Calculated properties

1. In$_{4}$PAs$_{2}$Sb (space group I-42m): GGA-PBEsol bulk modulus B 54 GPa
2. La-Ni-Zn compound LaNiZn$_{2}$ (space group Cmmm): MACE-MPA-0 (machine-learned potential) bulk modulus B 60 GPa
3. Ta-Zn compound TaZn$_{2}$ (space group Fd-3m): revPBE bulk modulus B 145 GPa
4. zinc tin nitride (ZnSnN$_{2}$) (space group P3m1): GGA-PBEsol bulk modulus B 141 GPa
5. InGa$_{4}$P$_{4}$Sb (space group R3m): MACE-MPA-0 (machine-learned potential) bulk modulus B 66 GPa
6. Lu2ScTl9 (space group P-3m1): PET-MAD-S 1.6 (machine-learned potential) bulk modulus B 51 GPa
7. In$_{2}$Al$_{2}$Sb$_{3}$As (space group R3m): PET-OMAD-S (machine-learned potential) bulk modulus B 48 GPa
8. LaLiGa3 (space group I-4m2): PET-MAD-S 1.6 (machine-learned potential) bulk modulus B 63 GPa
9. ordered Cd$_{0.8}$Mg$_{0.2}$Te (space group R3m): PET-MAD-S 1.6 (machine-learned potential) bulk modulus B 37 GPa
10. SnPtS$_{2}$Se$_{2}$ (space group P2/m): optB88-vdW bulk modulus B 41 GPa
11. zinc-blende indium antimonide (space group F-43m): GGA-PBEsol bulk modulus B 43 GPa [expt.: bulk modulus = 46.9 GPa (298 K, adiabatic)]
12. ordered CsCl$_{0.5}$Br$_{0.5}$ (space group Fm-3m): SevenNet-l3i5 (machine-learned potential) bulk modulus B 14 GPa
13. LaYSc2O6 (space group P-3m1): MACE-MPA-0 (machine-learned potential) bulk modulus B 142 GPa
14. nickel titanium fluoride (NiTiF$_{6}$) (space group Fm-3m), lattice fixed to that of NiZrF$_{6}$: PBE+U bulk modulus B 46 GPa
15. lanthanum bismuth aluminum oxide (LaBiAl$_{2}$O$_{6}$) (space group Fm-3m), lattice fixed to that of LaYAl$_{2}$O$_{6}$: GGA-PBEsol bulk modulus B 234 GPa
16. Mg4SnSiO8 (space group F-43m): rigid-ion Morse (force field) bulk modulus B 149 GPa
17. PtGeAs (space group F-43m): DFT-LDA bulk modulus B 144 GPa
18. Ga$_{2}$AlP$_{2}$As (space group I-4m2): MACE-MPA-0 (machine-learned potential) bulk modulus B 82 GPa
19. In4B4As3P5 (space group Pmm2): PET-MAD-S 1.6 (machine-learned potential) bulk modulus B 93 GPa
20. ordered Hf$_{0.5}$Ti$_{0.5}$N (space group Pmmn): GGA-PBE bulk modulus B 258 GPa
21. Al$_{3}$AsSb$_{2}$ (space group P-4m2): PET-OMat-S (machine-learned potential) bulk modulus B 54 GPa
22. iron scandium oxide (FeScO$_{3}$) (space group R32): MACE-MPA-0 (machine-learned potential) (remark: not the ground state) bulk modulus B 173 GPa
23. hafnium vanadium silicide (HfV$_{3}$Si$_{4}$) (space group Pmm2): PET-OMAD-S (machine-learned potential) bulk modulus B 156 GPa
24. lithium arsenide (Li$_{3}$As) (space group Fm-3m): r2SCAN+D3(BJ) bulk modulus B 43 GPa
25. Hg$_{6}$SSe$_{2}$Te$_{3}$ (space group P3m1): GGA-PBEsol bulk modulus B 46 GPa
26. ordered GeS$_{1.75}$Se$_{0.25}$ (space group R3m): PET-OMAD-S (machine-learned potential) bulk modulus B 56 GPa
27. ordered Hf$_{0.5}$Ti$_{0.5}$Se$_{2}$ (space group Pc): GGA-PBEsol bulk modulus B 64 GPa
28. wurtzite gallium antimonide: GGA-PBE bulk modulus B 45 GPa [expt.: GaSb (F-43m): bulk modulus = 56.43 GPa]
29. Y-Pd-Sn compound YPdSn (space group F-43m): MACE-MPA-0 (machine-learned potential) bulk modulus B 66 GPa
30. zinc-blende ZnSe (space group F-43m): MACE-MPA-0 (machine-learned potential) bulk modulus B 58 GPa [expt.: bulk modulus = 64 GPa]
31. HfIrSi (space group P-62m): GGA-PBEsol bulk modulus B 233 GPa
32. hafnium vanadium nitride (Hf$_{3}$V$_{2}$N$_{5}$) (space group Immm): PET-OMat-S (machine-learned potential) bulk modulus B 239 GPa